{"compound": "otherwise uncovered Si0.5Ge0.5(001)-2×1, commensurate with the silicon lattice at −2.0% strain", "system": "reaction BCl2* → BCl* + Cl* (decomposition of an adsorbed fragment; the group's Cl moves to a surface Si atom that is two bonds from its site, and its B atom bonds to a surface Ge atom that is two bonds from its site) at the two atoms of one dimer (Si-BCl2 and Si-Cl), slab model with a 2.36 nm² lateral cell", "method": "r2SCAN+rVV10", "remark": "one random arrangement of the alloy", "TS distance between the Cl and Si atoms that become bonded [angstrom]": 2.16, "TS distance between the B and Ge atoms that become bonded [angstrom]": 4.54, "d(B–Cl) at the TS (bond cleaved) [angstrom]": 2.80, "lower bound on the imaginary mode frequency at the first-order saddle point [cm-1]": 121}
{"compound": "amorphous SiO2 with 1.4 free OH per nm²", "system": "ligand transfer O* + SO2Cl2 → O-SO2Cl* + Cl*, which hands Cl to a top Si atom (originally bonded to 4 O), 1.45 nm² cell", "method": "r2SCAN+rVV10", "remark": "one patch of a glass that a learned potential made; the site is in a strained three-membered ring; the surface is metastable, as it has a lower form", "chlorine-silicon distance in the transition-state geometry, for the bond that forms [angstrom]": 2.27, "sulfur-oxygen distance in the transition-state geometry, for the bond that forms [angstrom]": 2.09, "r(S-Cl) at the TS, bond broken [angstrom]": 2.31, "lower bound for the TS imaginary mode (magnitude) [cm-1]": 200}
{"compound": "otherwise clean Si (001)-2×1 surface with +3.0% in-plane lattice strain", "system": "reaction SiH2Cl* → SiH2* + Cl* (decomposition of an adsorbed fragment; the group's Cl moves to a surface Si atom that is three or more bonds from its site, and its Si atom bonds to a surface Si atom that is two bonds from its site) at the two atoms of one dimer (Si-SiH2Cl and Si-Cl), slab model with a 2.51 nm² lateral cell", "method": "r2SCAN+rVV10", "remark": "a bare dimer is flat rather than buckled in some state; on this stretched face a flat dimer may be lower", "TS distance between the Cl and Si atoms that become bonded [angstrom]": 2.28, "transition-state interatomic distance of the Si–Si bond made in the reaction [angstrom]": 3.18, "d(Si–Cl) at the TS (bond cleaved) [angstrom]": 2.61, "lower bound on the imaginary mode frequency at the first-order saddle point [cm-1]": 195}
{"compound": "amorphous Si3N4 with 4.3×10¹⁴ cm⁻² NH2 and 4.3×10¹⁴ cm⁻² NH", "system": "reaction WCl5 → WCl5* (in which the surface's Si-N bond parts), 1.16 nm² of surface per supercell", "method": "r2SCAN+rVV10", "remark": "one patch of a glass that a learned potential made; the slab has a lower form", "Cl–Si separation at the saddle point for the bond that forms [angstrom]": 2.35, "d_TS(Si–N) of the bond cleaved in the reaction [angstrom]": 2.25, "lower bound on the saddle-point imaginary frequency [cm-1]": 141}